LAK on r2SCAN geometries gives an In atom (bonded to 4 O and 1 H; to 4 O without the defect; 1.98 Å from the defect) at interstitial H (charge -1; as H on metal; nearest metals Zn at 1.6 Å, In at 2.0 Å, Zn at 3.2 Å, Zn at 3.3 Å and In at 3.7 Å) in amorphous InGaZnO4 of low density (5.53 g/cm³) (remark: such values missed their lab check, which had only other elements; a learned potential made the glass; usually not the lowest form at this charge) a quadrupole coupling C_Q of ¹¹⁵In of 199 MHz.
r2SCAN meta-GGA gives an In atom (bonded to 6 O at 2.15 to 2.26 Å) in amorphous InZnO_x (In/Zn = 1/3) (pristine, quenched model 3) (remark: such values missed their lab check, which had only other elements; a learned potential made the glass) a quadrupole coupling C_Q of ¹¹⁵In of 121 MHz and a field-gradient asymmetry η of 0.59.
HSE06 on r2SCAN geometries gives an In atom (bonded to 6 O at 2.08 to 2.44 Å) in amorphous indium gallium zinc oxide with an atomic ratio of In:Ga:Zn = 5:1:6 (pristine, quenched model 1) (remark: such values missed their lab check, which had only other elements; a learned potential made the glass) a quadrupole coupling C_Q of ¹¹⁵In of -218 MHz.
HSE06 on r2SCAN geometries predicts that an In atom (bonded to 5 O at 2.07 to 2.27 Å) in amorphous InGaO_x (In/Ga = 1/1) (pristine, quenched model 3) (remark: such values missed their lab check, which had only other elements; a learned potential made the glass) has a quadrupole coupling C_Q of ¹¹⁵In of -159 MHz.
LAK on r2SCAN geometries gives an In atom (bonded to 5 O at 2.04 to 2.21 Å) in amorphous In-Ga-Zn oxide (In:Ga:Zn = 3:1:2) (defect-free, quenched sample 6) (remark: such values missed their lab check, which had only other elements; a learned potential made the glass) a quadrupole coupling C_Q of ¹¹⁵In of -334 MHz.
r2SCAN meta-GGA gives an In atom (bonded to 6 O; 3.98 Å from the defect) at interstitial H (charge -1; as a hydroxyl; nearest metals In at 2.6 Å, In at 2.6 Å, In at 2.8 Å, In at 2.9 Å and In at 3.0 Å) in amorphous indium gallium zinc oxide with an atomic ratio of In:Ga:Zn = 10:1:1 (remark: such values missed their lab check, which had only other elements; a learned potential made the glass; it may ionize in a larger cell; metals trap two of the electrons, and in HSE06 such forms are almost never as stable as charge +1; includes a lasting rearrangement of the glass) a quadrupole coupling C_Q of ¹¹⁵In of -114 MHz and a field-gradient asymmetry η of 0.50.
LAK on r2SCAN geometries predicts that an In atom (bonded to 6 O; 3.86 Å from the defect) at an O vacancy holding one H (charge +1; as H on metal; the missing O was bonded to 1 In, 1 Ga and 1 Zn; nearest metals Ga at 1.9 Å, Zn at 2.3 Å, In at 2.6 Å, Zn at 3.0 Å and In at 3.5 Å) in amorphous indium gallium zinc oxide with an atomic ratio of In:Ga:Zn = 4:2:3 (remark: such values missed their lab check, which had only other elements; a learned potential made the glass; the sign means little, as η is near 1) has a quadrupole coupling C_Q of ¹¹⁵In of 103 MHz.
r2SCAN meta-GGA predicts that an In atom (bonded to 6 O; 3.98 Å from the defect) at an O vacancy holding one H (charge +1; as H on metal; the missing O was bonded to 2 In and 1 Ga; nearest metals In at 2.0 Å, In at 2.2 Å, Ga at 2.9 Å, In at 3.3 Å and In at 3.9 Å) in amorphous indium gallium zinc oxide with an atomic ratio of In:Ga:Zn = 4:1:1 (remark: such values missed their lab check, which had only other elements; a learned potential made the glass; includes a lasting rearrangement of the glass) has a quadrupole coupling C_Q of ¹¹⁵In of 244 MHz and a field-gradient asymmetry η of 0.80.
r2SCAN meta-GGA gives an In atom (bonded to 5 O; 3.99 Å from the defect) (the lower in coupling of 2 such) at an O vacancy (charge 0; the missing O was bonded to 4 In; nearest metals In at 2.0 Å, In at 2.0 Å, In at 2.4 Å, In at 2.7 Å and In at 4.0 Å) in non-crystalline In2O3 (remark: such values missed their lab check, which had only other elements; a learned potential made the glass; it may ionize in a larger cell) a quadrupole coupling C_Q of ¹¹⁵In of -181 MHz and a field-gradient asymmetry η of 0.47.
r2SCAN meta-GGA gives an In atom (bonded to 5 O; to 6 O without the defect; 2.65 Å from the defect) at interstitial H (charge -1; as a hydroxyl; nearest metals In at 2.7 Å, In at 2.7 Å, In at 2.7 Å, Ga at 2.8 Å and In at 3.2 Å) in amorphous InGaO_x (In/Ga = 3/1) (remark: such values missed their lab check, which had only other elements; a learned potential made the glass; metals trap two of the electrons, and in HSE06 such forms are almost never as stable as charge +1; includes a lasting rearrangement of the glass) a quadrupole coupling C_Q of ¹¹⁵In of -119 MHz and a field-gradient asymmetry η of 0.71.
r2SCAN meta-GGA gives an In atom (bonded to 6 O; to 5 O without the defect; 2.89 Å from the defect) at interstitial H (charge +1; as a hydroxyl; nearest metals In at 2.6 Å, Zn at 2.6 Å, In at 2.7 Å, In at 2.9 Å and In at 3.0 Å) in amorphous In-Zn oxide (In:Zn = 1:1) (remark: such values missed their lab check, which had only other elements; a learned potential made the glass; includes a lasting rearrangement of the glass) a quadrupole coupling C_Q of ¹¹⁵In of -148 MHz and a field-gradient asymmetry η of 0.71.
HSE06 on r2SCAN geometries predicts that an In atom (bonded to 5 O; 3.89 Å from the defect) at interstitial H (charge +1; as a hydroxyl; nearest metals In at 2.6 Å, In at 2.7 Å, Zn at 2.9 Å, In at 2.9 Å and In at 3.1 Å) in amorphous indium gallium zinc oxide with an atomic ratio of In:Ga:Zn = 3:1:1 (remark: such values missed their lab check, which had only other elements; a learned potential made the glass) has a quadrupole coupling C_Q of ¹¹⁵In of -213 MHz.
HSE06 on r2SCAN geometries gives an In atom (bonded to 6 O; 3.14 Å from the defect) at interstitial H (charge -1; as H on metal; nearest metals Zn at 1.7 Å, Zn at 1.8 Å, In at 2.1 Å, In at 3.1 Å and In at 3.3 Å) in amorphous indium gallium zinc oxide with an atomic ratio of In:Ga:Zn = 2:1:1 (remark: such values missed their lab check, which had only other elements; a learned potential made the glass; usually not the lowest form at this charge; the sign means little, as η is near 1) a quadrupole coupling C_Q of ¹¹⁵In of 149 MHz.
LAK on r2SCAN geometries predicts that an In atom (bonded to 5 O at 2.02 to 2.28 Å) in amorphous indium gallium zinc oxide with an atomic ratio of In:Ga:Zn = 5:1:3 (pristine, quenched model 4) (remark: such values missed their lab check, which had only other elements; a learned potential made the glass) has a quadrupole coupling C_Q of ¹¹⁵In of -164 MHz.
r2SCAN with semicore states gives an In atom (bonded to 6 O at 2.08 to 2.27 Å) in amorphous InGaO_x (In/Ga = 2/1) (pristine, quenched model 2) (remark: such values missed their lab check, which had only other elements; a learned potential made the glass) a quadrupole coupling C_Q of ¹¹⁵In of -194 MHz.
HSE06 on r2SCAN geometries gives an In atom (with a share of the trapped electrons; neighbours O at 2.15, 2.17, 2.19 and 2.30 Å; nearest metal In at 2.91 Å; 2.95 Å from the defect) at interstitial H (charge -1; as a hydroxyl; nearest metals Zn at 2.5 Å, Ga at 2.5 Å, In at 2.8 Å, Zn at 2.8 Å and In at 3.0 Å) in amorphous In-Ga-Zn oxide (In:Ga:Zn = 2:2:1) (remark: such values missed their lab check, which had only other elements; a learned potential made the glass; metals trap two of the electrons, and in HSE06 such forms are almost never as stable as charge +1) a quadrupole coupling C_Q of ¹¹⁵In of 130 MHz and a field-gradient asymmetry η of 0.37.
r2SCAN meta-GGA gives an In atom (bonded to 5 O at 2.08 to 2.28 Å) in amorphous indium gallium zinc oxide with an atomic ratio of In:Ga:Zn = 1:2:1 (pristine, quenched model 1) (remark: such values missed their lab check, which had only other elements; a learned potential made the glass) a quadrupole coupling C_Q of ¹¹⁵In of 224 MHz and a field-gradient asymmetry η of 0.54.